grain-boundary diffusion of Ga along the Σ11 (113)[11̄0] symmetric tilt boundary of fcc Ir | RPBE (remark: the same calculation in r2SCAN missed its lab check) | E_a along [11̄0], with any defect formation energy included: 2.45 eV | E_a along [332̄], with any defect formation energy included: 3.50 eV | change in diffusion activation energy from bulk to boundary (direction of lowest activation energy): -1.28 eV | segregation-corrected activation energy difference, Q_gb + E_seg − Q_bulk (easiest direction): -1.60 eV
B diffusion in the Σ9 symmetric tilt grain boundary of fcc Rh with (114) boundary plane and [11̄0] tilt axis | RPBE (remark: the same calculation in r2SCAN missed its lab check) | E_a along [11̄0], with any defect formation energy included: 0.87 eV | E_a along [221̄], with any defect formation energy included: 2.01 eV | change in diffusion activation energy from bulk to boundary (direction of lowest activation energy): -1.17 eV | segregation-corrected activation energy difference, Q_gb + E_seg − Q_bulk (easiest direction): -1.69 eV
S diffusion along the bcc Mo Σ3[11̄0](112) STGB | RPBE (remark: the same calculation in r2SCAN missed its lab check) | E_a along [11̄0], with any defect formation energy included: 2.15 eV | E_a along [111̄], with any defect formation energy included: 2.23 eV | change in diffusion activation energy from bulk to boundary (direction of lowest activation energy): -0.59 eV | segregation-corrected activation energy difference, Q_gb + E_seg − Q_bulk (easiest direction): -1.14 eV
Si diffusion along the Σ7 (21-30)[0001] symmetric tilt grain boundary in hcp Ru | RPBE (remark: the same calculation in r2SCAN missed its lab check) | E_a along [0001], with any defect formation energy included: 1.78 eV | E_a along [45̄10], with any defect formation energy included: 3.67 eV